DFT results

Crystal & Case & Functional & Remark & Result \\
\hline
PtSSe-on-SnS$_{2}$ bilayer, with the PtSSe layer ordered Se-Pt-S upward, going from AbC AbC to AbC BcA stacking by sliding & sites labeled bottom to top, uppercase for anions and lowercase for cations, strained to the same lattice parameter & LDA & not checked against measurements; the LDA lacks long-range dispersion & interlayer binding energy (in AbC BcA stacking) 12.87 meV/Å² \\
bilayer of HfSSe (S-Hf-Se from the bottom) sliding from AbC AbC to AbC BcA stacking & stacking sequence read from the bottom up, capital letters denote anions & optB86b-vdW & not checked against measurements; sensitive to the choice of valence shells & AbC AbC stacking interlayer binding energy 22.10 meV/Å²; interlayer sliding barrier out of the AbC AbC stacking 29.81 meV per unit cell; sliding barrier per area out of AbC AbC stacking 2.557 meV/Å²; sliding activation energy out of AbC BcA stacking 3.41 meV per unit cell; peak interlayer shear stress out of AbC AbC stacking 478 MPa \\
monolayer GaSe-type InS on a polar monolayer of α-In2Se3-type Ga2Se3 & 1×1 on 1×1 cells, the polar layer strained to fit, the polar layer's dipole away from GaSe-type InS, which lies on its sixfold side & optB86b-vdW & not checked against measurements; sensitive to the choice of valence shells & interlayer cohesive energy 19.91 meV/Å²; interlayer gap Δz between the interfacial atomic planes 2.950 angstrom \\
vdW heterostructure of one WSe$_{2}$ layer atop two MoSe$_{2}$ layers stacked AbA BaB AbA & sites labeled bottom to top, uppercase for anions and lowercase for cations, strained to the same lattice parameter & rev-vdW-DF2 & not checked against measurements; sensitive to the choice of valence shells & binding energy per interface between layers 23.01 meV/Å² \\
a bilayer of GaSe-type GaInSe2 (Se-Ga-In-Se from the bottom) sliding from AbbA BccB to AbbA CaaC stacking & sites lettered from the bottom, anions in capitals & rev-vdW-DF2 & not checked against measurements; sensitive to the choice of valence shells & interlayer binding energy (in AbbA BccB stacking) 15.93 meV/Å²; sliding barrier (out of AbbA BccB stacking) 18.95 meV per unit cell; sliding barrier per area (out of AbbA BccB stacking) 1.436 meV/Å²; sliding barrier (out of AbbA CaaC stacking) 14.54 meV per unit cell; peak interlayer shear stress (out of AbbA BccB stacking) 312 MPa \\
antiparallel bilayer of GaSe-type AlSe sliding from AbbA BaaB to AbbA CbbC stacking & stacking sequence read from the bottom up, capital letters denote anions & r2SCAN+rVV10 & not checked against measurements & interlayer binding energy (in AbbA BaaB stacking) 14.13 meV/Å²; energy barrier to sliding out of AbbA BaaB stacking 13.16 meV per unit cell; sliding barrier per area (out of AbbA BaaB stacking) 1.086 meV/Å²; sliding barrier out of AbbA CbbC stacking 10.44 meV per unit cell; peak interlayer shear stress (out of AbbA BaaB stacking) 241 MPa \\
a stack of MoS2, MoS2 and WS2 (bottom to top) in AbA BcB AbA stacking & sites lettered from the bottom, anions in capitals, strained to a common lattice & rev-vdW-DF2 & not checked against measurements; this method probably binds layers somewhat too strongly & binding energy per interface between layers 22.63 meV/Å² \\
5-layer MoS$_{2}$ van der Waals homostructure with an AbA/BcB/CaC/AbA/BcB stacking pattern & stacking sequence read from the bottom up, capital letters denote anions & rev-vdW-DF2 & not checked against measurements; this method probably binds layers somewhat too strongly & binding energy per interface between layers 22.66 meV/Å² \\
6-layer stack of BN in Ab Bc Ca Bc Ca Bc stacking & stacking sequence read from the bottom up, capital letters denote anions & optB86b-vdW & not checked against measurements; this method probably binds layers somewhat too strongly & binding energy per interface between layers 25.66 meV/Å² \\
bilayer of WSSe (Se-W-S from the bottom) over WSSe (S-W-Se from the bottom) along the sliding path from AbA BcB to AbA CaC & under -2% biaxial strain, stacking listed bottom to top, anions in uppercase & rev-vdW-DF2 & not checked against measurements; sensitive to the choice of valence shells & interlayer cohesive energy 22.63 meV/Å²; energy barrier to lateral sliding of the layers 13.13 meV per unit cell; barrier height per unit area along the sliding path 1.510 meV/Å²; max. interlayer shear stress 416 MPa \\
parallel-oriented vdW heterobilayer of MgCl$_{2}$ on GaS whose stacking order changes from AbbA BcA to AbbA CaB by in-plane translation & sites labeled bottom to top, uppercase for anions and lowercase for cations, strained to the same lattice parameter & rev-vdW-DF2 & not checked against measurements; this method probably binds layers somewhat too strongly & interlayer binding energy (in AbbA CaB stacking) 13.59 meV/Å²; sliding energy barrier from AbbA CaB stacking 10.55 meV per unit cell; sliding barrier per area (out of AbbA CaB stacking) 0.934 meV/Å²; sliding barrier out of AbbA BcA stacking 10.32 meV per unit cell \\
parallel bilayer of H-WTe2 on PtS2 sliding from AbC AbA to AbC BcB stacking & sites labeled bottom to top, uppercase for anions and lowercase for cations, strained to the same lattice parameter & rev-vdW-DF2 & not checked against measurements; sensitive to the choice of valence shells & interlayer binding energy (in AbC BcB stacking) 22.03 meV/Å²; sliding barrier (out of AbC BcB stacking) 28.60 meV per unit cell; sliding barrier per area (out of AbC BcB stacking) 2.637 meV/Å²; sliding barrier (out of AbC AbA stacking) 14.92 meV per unit cell; peak interlayer shear stress (out of AbC BcB stacking) 560 MPa \\